- ordered Sn$_{0.125}$Ge$_{0.625}$Si$_{0.25}$ [Cmm2]: HSE06 calculated electronic band gap 0.47 eV
- IrCu$_2$ [P$\bar{3}$m1]: r2SCAN calculated electronic band gap 0.00 eV
- GaAl$_3$N$_3$As [P3m1], -2.4% biaxial (0001) strain at constant perpendicular cell length: HSE06 calculated electronic band gap 0.00 eV
- CaIrPtSi2 [I-4m2]: optB86b-vdW calculated electronic band gap 0.00 eV
- Sr$_2$MgS$_3$ [P$\bar{3}$m1], in the Ca$_2$MgS$_3$ lattice: M06-2X calculated electronic band gap 5.27 eV
- Al$_3$PSb$_2$ [Imm2], +4.5% biaxial (001) strain at constant perpendicular cell length: PBEsol calculated electronic band gap 0.77 eV
- Zn$_3$Al$_2$S$_5$Se [R3]: RS-DDH calculated electronic band gap 3.76 eV
- Cs$_2$PdSe$_2$ [Immm]: RS-DDH+SOC calculated electronic band gap 2.11 eV
- CoCuPt$_8$ [Cmmm]: LDA calculated electronic band gap 0.00 eV
- Ca$_4$As$_2$BrI [R$\bar{3}$m], +1.5% shear, axes [11$\bar{2}$0] and [1$\bar{1}$00]: HSE06 calculated electronic band gap 2.19 eV
- BaSrCaFeS6 [F-43m]: vdW-DF-cx calculated electronic band gap 0.00 eV
- La$_2$SSeH$_2$ [P$\bar{3}$m1]: PBEsol calculated electronic band gap 1.87 eV